DFT results

tetragonal (P42/nmc) Hf0.5Zr0.5O2 with Ge on 6.25% of the cation sites, clamped to the polar phase's (111) plane at 0% biaxial strain, in its own lowest orientation, one quasi-random Hf15Zr15Ge2O64 cell; DFT (r2SCAN) (remark: not checked against measurements; the tetragonal cell has distorted in this method); shortest edge of the pseudocubic cell: 5.057 Å; middle edge of the pseudocubic cell: 5.083 Å; longest edge of the pseudocubic cell: 5.259 Å
tetragonal P42/nmc ZrO2 with Zn and W substituting 3.12% and 3.12% of the cations, respectively, zero external stress, random alloy modelled by one Zr30ZnWO64 SQS; hybrid DFT (HSE06) (remark: not checked against measurements; the tetragonal cell is distorted, and is tetragonal only on average); shortest edge of the pseudocubic cell: 5.075 Å; middle edge of the pseudocubic cell: 5.077 Å; longest edge of the pseudocubic cell: 5.240 Å
P21/c Hf0.5Zr0.5O2 with 6.25% of the cations replaced by Sm, charge-balanced by O vacancies at 1.56% site concentration, zero external stress, random alloy modelled by one Hf15Zr15Sm2O63 SQS; DFT-PBEsol (remark: not checked against measurements); shortest edge of the pseudocubic cell: 5.157 Å; middle edge of the pseudocubic cell: 5.205 Å; longest edge of the pseudocubic cell: 5.320 Å
Pca2₁ ZrO2 with 6.25% Ce on the cation sites, polar-phase (001) in-plane lattice, ε_∥ = -3%, this phase in its lowest-energy epitaxial orientation, single quasirandom Zr30Ce2O64 supercell; DFT-PBEsol (remark: not checked against measurements); shortest edge of the pseudocubic cell: 4.925 Å; middle edge of the pseudocubic cell: 5.115 Å; longest edge of the pseudocubic cell: 5.335 Å